Relaxed structures from a DFT study of interstitial Ga near the interface of amorphous HfO2 on amorphous In3GaZn2O8

They can include metastable forms and reference structures, such as a clean host or a free molecule. Learned potentials proposed many of the starting structures, and made any amorphous part.

A periodic cell (Ga11Hf40In30O160Zn20, charge +3), relaxed in r2SCAN:
261
Lattice="11 0 0 0 11 0 0 0 26.6804" pbc="T T T"
O 5.854 8.273 0.071
In 1.49 9.515 0.069
Ga 2.252 6.595 0.247
O 4.018 5.779 0.4
O 3.173 8.273 0.484
O 5.061 10.897 0.507
Ga 0.663 4.014 0.684
O 10.287 5.274 0.817
O 0.627 7.503 0.842
In 9.529 1.775 0.957
Zn 5.005 1.744 1.174
O 6.915 5.308 1.481
Zn 6.903 7.394 1.531
O 7.404 9.575 1.472
O 1.809 5.269 1.631
O 8.914 7.327 1.588
In 9.512 9.414 1.776
O 0.56 2.623 1.93
In 4.709 9.299 1.852
O 0.606 10.109 1.871
In 1.805 0.935 2.105
Zn 7.138 0.288 2.351
In 8.827 5.196 2.358
Ga 0.622 6.468 2.442
O 9.18 0.386 2.508
O 3.579 1.98 2.55
O 6.442 2.139 2.529
Zn 5.992 3.971 2.469
In 3.683 6.061 2.561
O 9.117 3.145 2.765
O 5.265 7.435 2.8
O 3.04 10.256 2.868
O 2.074 7.249 3.288
O 5.726 10.462 3.482
O 4.721 4.687 3.725
O 10.47 5.855 3.663
In 1.469 9.161 3.702
Zn 4.197 0.502 3.879
O 10.241 9.028 3.859
Zn 7.765 2.381 4
In 0.048 3.374 3.981
Zn 3.457 3.135 4.127
O 0.722 1.203 4.231
O 7.902 5.594 4.27
In 9.915 0.082 4.527
O 1.917 4.107 4.667
In 9.237 7.335 4.713
In 5.841 6.557 4.756
O 7.299 8.093 4.789
O 7.96 0.628 4.947
In 6.629 9.905 5.331
O 3.491 1.459 5.395
O 9.852 3.619 5.628
O 3.84 6.952 5.606
O 7.087 3.073 5.698
O 1.815 9.343 5.733
Ga 8.14 4.603 5.882
O 4.672 9.808 6.196
In 1.5 1.033 6.252
In 2.606 5.325 6.257
O 6.372 5.509 6.432
O 10.608 0.01 6.51
Ga 3.344 8.513 6.487
O 9.898 7.928 6.563
Ga 4.266 0.49 6.884
Zn 5.547 3.631 6.924
In 7.62 1.394 7.007
Zn 0.316 9.144 7.014
O 7.398 10.324 7.216
O 5.558 1.617 7.414
O 8.879 5.298 7.438
O 3.839 4.265 7.489
O 1.004 5.553 7.477
In 10.61 3.961 7.688
O 2.739 0.276 7.826
O 0.869 2.228 7.9
Ga 9.159 7.036 7.963
O 9.092 2.327 8.072
Zn 6.377 6.067 8.246
O 2.829 8.113 8.204
In 10.304 0.576 8.582
O 6.338 4.085 8.826
O 7.558 7.55 8.761
O 0.509 9.782 8.851
Zn 1.478 6.74 8.993
In 7.025 9.657 9.122
O 10.433 7.032 9.295
Zn 2.106 1.971 9.381
Zn 5.413 1.306 9.453
In 2.653 9.791 9.524
In 4.309 4.471 9.582
O 4.954 10.375 9.585
O 7.293 1.191 9.659
O 9.061 10.032 9.722
In 8.033 3.365 9.757
O 10.061 4.244 9.8
O 3.978 2.447 9.869
O 5.283 6.435 9.866
O 2.653 5.672 10.238
Ga 10.521 8.81 10.266
O 10.434 1.215 10.524
O 2.317 0.464 10.717
O 1.359 8.056 10.691
Ga 9.813 5.919 10.787
In 7.024 7.071 11.061
In 3.775 7.203 11.149
In 8.523 0.571 11.242
O 1.66 2.972 11.192
O 8.022 5.264 11.164
O 6.641 9.101 11.172
O 9.178 7.674 11.341
In 10.608 3.045 11.6
O 3.543 9.17 11.617
Ga 5.148 10.133 11.58
Zn 0.775 0.4 11.842
O 8.492 2.69 11.761
In 3.571 1.927 11.931
O 4.072 4.095 12.067
In 2.041 4.804 12.109
O 10.819 9.71 12.075
O 5.448 0.9 12.212
O 10.884 5.252 12.178
O 5.411 6.791 12.577
In 1.369 8.384 12.787
Zn 8.065 4.217 12.896
O 8.066 10.705 13.028
In 9.148 8.816 13.111
O 10.842 1.53 13.155
Ga 5.003 5.113 13.249
O 2.611 6.624 13.185
O 2.636 1.01 13.585
O 5.218 9.872 13.691
O 6.412 4.104 13.788
O 10.735 7.529 13.87
O 1.253 3.961 13.963
Zn 5.879 8.068 14.048
O 7.732 7.712 14.063
Hf 6.378 0.431 14.211
O 9.21 4.614 14.4
Hf 10.984 5.615 14.367
Zn 3.4 10.385 14.375
Zn 9.8 0.754 14.669
Hf 1.204 2.062 14.686
O 2.245 8.796 14.703
O 4.332 5.312 14.988
O 5.205 1.949 15.08
Hf 3.167 7.002 15.328
O 0.523 0 15.385
O 8.106 0.427 15.378
Zn 8.279 6.735 15.566
O 10.445 2.455 15.667
O 4.893 8.021 15.727
Hf 5.831 3.915 15.75
O 1.499 5.954 15.831
O 2.481 2.388 16.242
O 5.877 10.788 16.205
O 7.495 2.81 16.349
O 9.995 5.973 16.251
Hf 9.249 3.884 16.409
O 6.962 5.458 16.381
O 3.168 10.7 16.363
Hf 1.355 9.765 16.653
Hf 4.356 1.245 16.824
O 7.633 7.957 17.065
Hf 7.822 0.925 17.288
O 2.519 7.84 17.314
O 10.82 8.297 17.327
Hf 5.839 8.983 17.281
O 4.678 3.452 17.359
O 0.14 4.141 17.591
Hf 0.604 6.408 17.626
O 9.546 10.7 17.625
Hf 2.012 3.32 17.921
O 8.628 4.662 18.212
O 5.961 1.318 18.298
O 9.23 2.079 18.27
Hf 7.062 6.027 18.349
Hf 9.071 8.836 18.3
O 5.284 7.34 18.406
O 7.281 10.091 18.513
O 1.366 10.643 18.5
O 3.378 1.893 18.686
O 2.179 5.213 18.722
O 4.627 9.826 18.784
O 0.88 2.131 19.091
Hf 10.498 0.557 19.245
Hf 3.488 8.099 19.178
Hf 5.212 3.013 19.406
Hf 10.047 3.683 19.416
O 6.062 4.783 19.44
O 10.649 5.889 19.514
O 8.313 7.218 19.497
O 1.432 7.739 19.763
O 10.105 9.461 19.912
Hf 2.586 0.603 20.074
Hf 6.196 10.999 20.134
O 6.779 2.262 20.515
Hf 1.498 5.792 20.611
O 3.649 6.675 20.612
O 9.861 1.962 20.712
O 8.698 4.487 20.743
O 4.538 1.068 20.772
O 2.925 9.628 20.756
O 0.713 0.155 21
O 0.502 4.016 21.022
O 4.242 3.719 21.092
Hf 9.238 6.358 21.121
O 7.91 10.851 21.1
Hf 0.676 9.09 21.191
O 2.3 1.946 21.66
O 5.775 9.585 21.688
Hf 7.455 3.435 21.944
O 0.043 6.982 21.896
Hf 0.348 2.16 22.043
Hf 4.369 5.523 22.122
O 7.947 7.592 22.129
O 6.37 5.153 22.401
O 2.258 5.722 22.524
Hf 4.094 2.21 22.622
Hf 3.968 9.236 22.609
Hf 7.834 9.562 22.552
O 10.02 9.373 22.698
O 1.927 8.621 22.841
O 8.827 5.365 23.093
O 3.927 0.157 23.169
O 6.135 2.356 23.242
O 8.806 2.616 23.279
O 4.749 7.314 23.275
O 4 4.122 23.586
O 0.531 0.674 23.696
Hf 1.194 6.938 23.694
O 0.374 3.244 23.798
Hf 7.187 6.539 23.767
O 8.425 10.861 24.173
O 7.001 8.565 24.365
Hf 9.674 4.186 24.524
Hf 10.338 10.216 24.512
Hf 7.473 1.704 24.665
O 3.251 2.021 24.657
O 3.857 9.257 24.778
O 6.048 0.231 24.907
O 10.875 5.905 24.901
O 5.665 5.73 25.091
O 2.646 6.46 25.118
O 0.448 8.522 25.138
Hf 4.089 0.201 25.262
Hf 1.115 1.859 25.257
O 8.017 3.473 25.539
O 8.292 6.211 25.493
Hf 4.547 7.435 25.457
Hf 3.868 4.144 25.555
Hf 7.16 9.874 26.077
O 10.869 0.396 26.169
O 10.526 2.958 26.17
O 2.037 3.615 26.198
O 9.175 9.102 26.171
Zn 6.793 4.697 26.337
Hf 9.886 7.086 26.305
O 2.392 0.449 26.548
O 5.253 3.117 26.501
O 7.908 0.875 26.596

A periodic cell (Ga11Hf40In30O160Zn20, charge +3), relaxed in r2SCAN:
261
Lattice="11 0 0 0 11 0 0 0 26.6804" pbc="T T T"
O 5.969 8.2 0.023
In 1.77 9.283 0.012
O 7.767 0.81 0.077
O 4.288 5.088 0.507
Ga 2.725 6.298 0.464
O 0.992 7.312 0.542
O 3.456 8.06 0.524
O 5.036 10.81 0.55
Ga 0.778 4.044 0.763
In 9.454 1.898 0.922
O 10.383 5.298 0.87
Zn 5.044 1.688 1.202
O 7.025 5.622 1.539
O 7.494 9.397 1.515
Zn 6.813 7.544 1.724
O 9.601 7.451 1.723
In 9.606 9.545 1.736
O 0.68 10.065 1.7
O 1.908 5.28 1.826
In 1.813 0.932 1.944
In 4.647 9.254 1.916
O 0.589 2.649 1.976
Zn 5.464 4.39 1.989
Zn 7.129 0.297 2.097
Ga 0.384 6.564 2.202
O 6.346 2.602 2.284
O 9.14 0.463 2.444
In 8.837 5.115 2.394
O 3.552 1.99 2.505
O 9.099 3.112 2.803
O 5.008 7.398 2.924
O 3.002 10.275 2.874
O 1.633 7.452 3.278
O 5.756 10.597 3.352
In 3.144 6.113 3.53
O 10.52 5.716 3.637
In 1.324 9.383 3.734
Zn 4.16 0.525 3.836
O 4.727 4.748 3.777
Zn 7.45 2.486 3.853
O 10.183 9.259 3.925
In 0.127 3.488 3.977
Zn 3.558 3.138 4.121
O 0.723 1.229 4.254
O 7.985 5.619 4.321
In 9.814 0.314 4.503
O 7.34 8.134 4.495
O 2.073 4.329 4.622
In 5.96 6.487 4.642
In 9.324 7.393 4.58
O 7.827 0.734 4.868
In 6.64 9.904 5.197
O 3.483 1.485 5.366
O 3.591 6.921 5.536
O 7.104 3.141 5.687
O 9.954 3.599 5.663
O 1.764 9.496 5.77
Ga 8.266 4.571 5.861
O 4.642 9.8 6.054
In 1.48 0.932 6.258
O 6.299 5.602 6.431
Ga 3.268 8.555 6.441
O 10.493 0.053 6.505
In 2.597 5.26 6.492
O 9.887 7.856 6.506
Ga 4.291 0.489 6.814
In 7.613 1.392 6.944
Zn 5.6 3.686 6.93
Zn 0.184 9.18 6.971
O 7.346 10.307 7.126
O 5.563 1.625 7.378
O 8.851 5.246 7.471
O 3.878 4.2 7.594
O 0.956 5.514 7.6
In 10.598 3.905 7.746
O 2.793 0.267 7.808
O 0.877 2.182 7.909
Ga 9.152 6.997 7.934
O 9.056 2.316 8.07
Zn 6.345 6.107 8.244
O 2.845 8.093 8.164
In 10.288 0.58 8.589
O 7.568 7.561 8.74
O 6.349 4.104 8.836
O 0.501 9.776 8.811
Zn 1.466 6.76 9.052
In 7.025 9.664 9.072
O 10.402 7.032 9.291
Zn 5.398 1.279 9.405
Zn 2.128 1.958 9.378
In 2.657 9.778 9.494
O 7.275 1.151 9.645
O 4.949 10.349 9.562
In 4.362 4.449 9.676
O 9.056 10.027 9.698
In 8.021 3.35 9.76
O 10.05 4.222 9.827
O 3.993 2.42 9.897
O 5.301 6.44 9.891
Ga 10.507 8.811 10.248
O 2.677 5.673 10.257
O 10.412 1.207 10.534
O 2.308 0.443 10.703
O 1.353 8.066 10.668
Ga 9.807 5.915 10.791
In 7.042 7.089 11.063
O 6.658 9.118 11.149
In 8.495 0.553 11.238
O 1.662 2.956 11.198
O 8.022 5.268 11.173
In 3.797 7.197 11.179
O 9.182 7.676 11.35
In 10.602 3.032 11.617
O 3.544 9.166 11.612
Ga 5.154 10.125 11.564
Zn 0.768 0.396 11.834
O 8.474 2.677 11.76
In 3.571 1.899 11.94
O 4.091 4.091 12.064
In 2.045 4.79 12.113
O 10.825 9.702 12.066
O 5.452 0.882 12.217
O 10.891 5.251 12.177
O 5.433 6.79 12.593
In 1.378 8.381 12.779
Zn 8.069 4.214 12.895
O 8.078 10.701 13.038
In 9.164 8.816 13.123
O 10.842 1.522 13.162
O 2.619 6.617 13.181
Ga 5.015 5.11 13.26
O 2.635 0.999 13.593
O 5.221 9.857 13.694
O 6.42 4.093 13.789
O 10.748 7.525 13.869
O 1.251 3.949 13.963
O 7.745 7.721 14.08
Zn 5.89 8.063 14.068
Hf 6.383 0.412 14.221
O 9.222 4.603 14.397
Hf 10.991 5.609 14.367
Zn 3.406 10.372 14.383
Zn 9.793 0.747 14.671
Hf 1.202 2.049 14.698
O 2.25 8.784 14.702
O 4.342 5.305 14.994
O 5.215 1.937 15.08
Hf 3.171 6.995 15.337
O 8.111 0.395 15.395
O 0.517 10.99 15.387
Zn 8.289 6.74 15.58
O 10.44 2.443 15.683
O 4.897 8.01 15.74
Hf 5.85 3.902 15.754
O 1.503 5.944 15.833
O 2.478 2.397 16.248
O 5.871 10.773 16.209
O 10.001 5.965 16.253
O 7.511 2.79 16.355
Hf 9.25 3.887 16.412
O 6.992 5.437 16.386
O 3.156 10.702 16.364
Hf 1.347 9.758 16.661
Hf 4.36 1.237 16.825
O 7.639 7.942 17.084
Hf 7.832 0.907 17.304
O 2.521 7.828 17.32
O 10.824 8.28 17.339
Hf 5.843 8.974 17.297
O 4.707 3.432 17.357
O 0.124 4.126 17.605
Hf 0.61 6.391 17.634
O 9.555 10.682 17.658
Hf 1.988 3.298 17.939
O 8.636 4.643 18.226
O 5.97 1.303 18.299
O 9.206 2.045 18.34
Hf 9.081 8.812 18.325
Hf 7.079 6.018 18.361
O 5.294 7.332 18.419
O 7.282 10.074 18.526
O 1.359 10.63 18.503
O 3.373 1.886 18.678
O 2.173 5.194 18.714
O 4.613 9.82 18.777
O 0.849 2.103 19.105
Hf 3.489 8.089 19.184
Hf 10.472 0.528 19.3
Hf 5.227 3.003 19.396
Hf 10.043 3.668 19.442
O 6.069 4.775 19.445
O 10.668 5.885 19.533
O 8.336 7.19 19.508
O 1.448 7.734 19.789
O 10.124 9.416 19.939
Hf 2.583 0.572 20.045
Hf 6.221 0.004 20.148
O 6.782 2.239 20.531
Hf 1.53 5.785 20.628
O 3.652 6.627 20.581
O 4.538 1.057 20.75
O 9.848 1.968 20.792
O 8.706 4.475 20.769
O 2.943 9.622 20.775
O 0.72 0.131 21.012
O 0.528 4.009 21.02
O 4.237 3.724 21.058
Hf 9.301 6.346 21.138
O 7.958 10.851 21.086
Hf 0.684 9.06 21.253
O 2.307 1.936 21.599
O 5.803 9.617 21.694
Hf 7.487 3.385 21.979
O 0.112 6.963 21.955
Hf 0.382 2.154 22.051
Hf 4.429 5.517 22.09
O 8.019 7.621 22.121
O 6.431 5.139 22.392
O 2.329 5.66 22.533
Hf 4.082 2.213 22.563
Hf 3.981 9.293 22.615
Hf 7.87 9.606 22.575
O 10.017 9.415 22.724
O 1.986 8.584 22.858
O 8.906 5.363 23.09
O 3.981 0.198 23.189
O 6.101 2.306 23.235
O 4.726 7.358 23.198
O 8.674 2.662 23.481
O 4.089 4.117 23.56
O 0.538 0.674 23.688
Hf 7.309 6.521 23.725
O 0.298 3.238 23.801
Hf 1.375 6.87 23.766
O 8.409 10.889 24.236
O 6.987 8.505 24.342
O 3.081 2.036 24.522
Hf 9.642 4.207 24.618
Hf 10.332 10.265 24.554
Hf 7.274 1.749 24.829
O 3.831 9.315 24.828
O 6.075 0.05 24.874
O 10.991 5.88 24.864
O 5.818 5.793 25.042
O 0.494 8.559 25.098
Hf 1.037 1.89 25.249
O 2.887 6.353 25.235
Hf 4.139 0.351 25.273
Hf 4.674 7.511 25.32
Hf 3.932 3.883 25.502
O 8.493 6.199 25.477
O 7.97 3.49 25.777
O 5.192 2.376 26.003
O 9.212 9.072 26.13
Hf 7.191 9.767 26.053
O 10.71 0.556 26.155
O 10.55 3.086 26.222
O 2.084 3.547 26.244
Hf 10.124 7.157 26.259
Zn 7.041 5.079 26.366
O 2.35 0.371 26.482

A periodic cell (Ga11Hf40In30O160Zn20, charge +3), relaxed in r2SCAN:
261
Lattice="11 0 0 0 11 0 0 0 26.6804" pbc="T T T"
O 5.895 8.166 0.058
In 1.695 9.423 0.173
O 5.076 10.795 0.442
O 3.355 8.1 0.459
O 4.525 4.901 0.584
In 9.386 1.92 0.837
Ga 0.929 4.206 0.752
O 10.623 5.517 0.899
Zn 5.089 1.653 1.114
Ga 3.642 6.399 1.145
O 0.367 8.022 1.069
Zn 7.103 7.474 1.41
O 7.44 9.54 1.454
O 6.989 5.449 1.579
O 9.001 7.332 1.658
In 9.614 9.494 1.689
O 2.111 5.553 1.806
In 4.758 9.226 1.835
O 0.65 10.421 1.839
In 1.865 1.112 2.001
O 0.85 2.949 2.099
Zn 5.604 4.145 2.133
Zn 7.15 0.326 2.249
O 6.46 2.346 2.318
In 8.915 5.193 2.312
Ga 0.584 6.641 2.276
O 9.152 0.479 2.39
O 3.683 1.998 2.539
O 9.175 3.166 2.723
O 4.644 7.156 2.673
O 3.067 10.239 2.759
O 5.741 10.461 3.386
O 1.646 7.484 3.55
O 10.557 5.804 3.595
In 1.354 9.464 3.682
Zn 4.176 0.449 3.82
O 4.747 4.665 3.84
In 3.04 6.03 3.828
O 10.151 9.21 3.833
Zn 7.626 2.498 3.862
In 0.129 3.54 4
Zn 3.583 3.076 4.226
O 0.736 1.278 4.265
O 8.027 5.566 4.3
In 9.85 0.285 4.428
O 7.206 8.044 4.442
In 9.265 7.389 4.532
In 5.982 6.333 4.553
O 7.852 0.663 4.829
O 2.103 4.301 4.767
In 6.623 9.83 5.228
O 3.494 1.416 5.359
O 7.149 3.098 5.669
O 9.955 3.631 5.664
O 3.666 6.885 5.682
O 1.76 9.533 5.752
Ga 8.247 4.579 5.886
O 4.639 9.774 6.105
In 1.473 0.917 6.263
O 6.337 5.532 6.411
O 10.473 0.052 6.469
O 9.826 7.871 6.466
Ga 3.243 8.563 6.463
In 2.63 5.245 6.675
Ga 4.296 0.469 6.839
In 7.647 1.344 6.898
Zn 0.152 9.177 6.93
Zn 5.64 3.635 6.955
O 7.365 10.268 7.121
O 5.596 1.593 7.37
O 8.85 5.242 7.494
O 0.922 5.525 7.638
O 3.917 4.116 7.655
O 2.79 0.277 7.826
In 10.586 3.892 7.753
O 0.876 2.179 7.907
Ga 9.139 7.005 7.918
O 9.053 2.293 8.056
Zn 6.357 6.076 8.229
O 2.807 8.092 8.178
In 10.287 0.567 8.584
O 7.549 7.555 8.724
O 6.366 4.083 8.849
O 0.482 9.764 8.782
Zn 1.435 6.774 9.091
In 7.016 9.656 9.077
O 10.374 7.038 9.287
Zn 5.413 1.271 9.412
Zn 2.132 1.953 9.378
In 2.639 9.778 9.5
O 4.949 10.345 9.554
O 7.285 1.135 9.658
In 4.396 4.424 9.734
O 9.048 10.02 9.699
In 8.031 3.318 9.766
O 10.046 4.208 9.831
O 4.001 2.396 9.915
O 5.304 6.423 9.88
Ga 10.485 8.809 10.248
O 2.68 5.67 10.252
O 10.408 1.204 10.528
O 2.29 0.437 10.708
O 1.319 8.072 10.674
Ga 9.792 5.907 10.789
In 7.037 7.079 11.058
O 6.648 9.107 11.149
O 1.664 2.957 11.195
O 8.014 5.257 11.173
In 3.801 7.191 11.174
In 8.502 0.541 11.252
O 9.167 7.669 11.353
In 10.604 3.028 11.624
O 3.533 9.16 11.586
Ga 5.147 10.119 11.567
Zn 0.755 0.389 11.842
O 8.476 2.667 11.771
In 3.56 1.888 11.949
O 4.092 4.092 12.062
In 2.038 4.792 12.112
O 10.802 9.702 12.069
O 5.443 0.877 12.217
O 10.885 5.251 12.172
O 5.429 6.789 12.586
In 1.36 8.377 12.781
Zn 8.068 4.209 12.899
O 8.065 10.69 13.046
In 9.149 8.806 13.129
O 10.832 1.519 13.163
O 2.614 6.619 13.172
Ga 5.01 5.114 13.264
O 2.623 0.994 13.599
O 5.203 9.851 13.679
O 6.416 4.101 13.791
O 10.735 7.52 13.87
O 1.24 3.945 13.957
O 7.731 7.714 14.087
Zn 5.879 8.062 14.07
Hf 6.368 0.408 14.224
O 9.217 4.599 14.402
Hf 10.981 5.605 14.371
Zn 3.396 10.366 14.389
Zn 9.778 0.752 14.676
Hf 1.19 2.048 14.706
O 2.236 8.784 14.696
O 4.333 5.311 14.992
O 5.212 1.944 15.076
Hf 3.159 7 15.338
O 8.096 0.406 15.4
O 0.501 10.993 15.386
Zn 8.283 6.749 15.593
O 10.431 2.447 15.688
O 4.884 8.013 15.74
Hf 5.85 3.911 15.756
O 1.493 5.944 15.834
O 2.47 2.414 16.243
O 5.842 10.763 16.191
O 9.992 5.969 16.256
O 7.506 2.801 16.361
Hf 9.244 3.895 16.425
O 6.985 5.446 16.397
O 3.133 10.71 16.362
Hf 1.325 9.767 16.67
Hf 4.345 1.242 16.815
O 7.636 7.951 17.092
Hf 7.831 0.923 17.31
O 2.505 7.839 17.309
O 10.81 8.289 17.342
Hf 5.838 8.979 17.297
O 4.702 3.448 17.354
O 0.11 4.133 17.609
Hf 0.601 6.398 17.643
O 9.551 10.694 17.671
Hf 1.974 3.311 17.94
O 8.625 4.653 18.239
O 5.957 1.308 18.277
Hf 9.075 8.823 18.339
O 9.198 2.059 18.351
Hf 7.072 6.03 18.376
O 5.283 7.336 18.413
O 7.274 10.089 18.521
O 1.343 10.643 18.505
O 3.36 1.893 18.661
O 2.158 5.204 18.712
O 4.607 9.826 18.771
O 0.84 2.112 19.11
Hf 3.474 8.103 19.17
Hf 10.457 0.539 19.322
Hf 5.218 3.01 19.378
Hf 10.04 3.69 19.457
O 6.073 4.784 19.468
O 10.656 5.897 19.531
O 8.322 7.207 19.522
O 1.439 7.75 19.776
Hf 2.562 0.593 20.038
O 10.121 9.419 19.953
Hf 6.224 0.029 20.141
O 6.787 2.241 20.492
Hf 1.516 5.807 20.64
O 3.639 6.645 20.559
O 4.529 1.083 20.724
O 9.841 1.99 20.806
O 8.719 4.509 20.795
O 2.923 9.639 20.765
O 0.707 0.144 21.026
O 4.221 3.747 21.021
O 0.518 4.026 21.032
O 7.97 10.86 21.073
Hf 9.302 6.385 21.164
Hf 0.685 9.056 21.268
O 2.288 1.969 21.577
O 5.806 9.662 21.695
Hf 7.465 3.406 21.943
O 0.119 6.985 21.941
Hf 0.373 2.169 22.068
Hf 4.44 5.54 22.052
O 8.007 7.652 22.14
O 6.444 5.171 22.389
Hf 4.066 2.25 22.532
O 2.335 5.68 22.522
Hf 3.974 9.33 22.586
Hf 7.86 9.636 22.582
O 10.03 9.418 22.752
O 1.993 8.583 22.874
O 3.93 0.239 23.146
O 8.928 5.437 23.13
O 4.748 7.392 23.141
O 6.089 2.334 23.175
O 8.66 2.73 23.459
O 4.105 4.142 23.509
O 0.544 0.706 23.711
O 0.284 3.268 23.828
Hf 7.3 6.551 23.752
Hf 1.461 6.871 23.847
O 8.425 10.923 24.206
O 6.969 8.529 24.368
O 3.075 2.096 24.491
Hf 9.644 4.248 24.628
Hf 10.343 10.278 24.563
O 6.059 0.096 24.773
Hf 7.269 1.782 24.779
O 3.86 9.36 24.772
O 10.992 5.943 24.909
O 5.783 5.798 25.039
Hf 4.124 0.393 25.218
O 2.973 6.319 25.169
Hf 4.606 7.539 25.23
O 0.542 8.571 25.203
Hf 1.043 1.942 25.275
Hf 3.938 3.969 25.454
O 8.453 6.204 25.538
O 8.015 3.486 25.798
O 5.202 2.413 25.951
Hf 7.132 9.862 26.044
O 9.177 9.125 26.121
O 10.69 0.62 26.151
O 10.608 3.194 26.314
O 2.15 3.559 26.258
Hf 10.092 7.204 26.277
Zn 6.959 5.015 26.374
O 2.361 0.446 26.477
O 7.752 0.857 26.642
